r2SCAN+rVV10 gives the InSe(0001) [P63/mmc]/YN(100) [Fm-3m] interface a work of separation of 0.493 J m⁻², a smallest cross-interface atomic separation of 3.14 Å and an interface dipole (ID) of 0.698 eV.

r2SCAN+rVV10 gives P-3m1 BaMg2P2(0001) on I4/mmm Ba4Sb2O(001) a work of separation of 0.724 J m⁻², a smallest cross-interface atomic separation of 2.76 Å and an interface dipole (ID) of 0.177 eV.